Calculated properties

Formula  Case  Functional  Remark  Zero-point correction to the activation barrier (from an intermediate) [eV]  ΔE_ZPE of the TS, referenced to infinitely separated reactants [eV]  Vibrational zero-point contribution to the adsorption energy ΔE_ads in the pre-reaction complex [eV]  Change in zero-point energy from isolated reactants to isolated products [eV]
α-cristobalite SiO₂(101) surface with 4.9 single silanol groups/nm²  reaction Ga-O-H* + SiH3(NiPr2) → Ga-O-SiH3* + HNiPr2 (next cycle's ligand exchange; following O-H* + GaMe3 → O-GaMe2* + CH4 and then O-GaMe2* + H2O → O-GaMe(OH)* + CH4 and then O-GaMe(OH)* + H2O → O-Ga(OH)2* + CH4; the grafted Ga is bonded to one O and one OH of the surface), simulation cell of area 1.63 nm²  r2SCAN+rVV10  the reference surface relaxed to a lower form; the starting fragment isn't quite the equation's  -0.03  -0.01  -0.02  0.02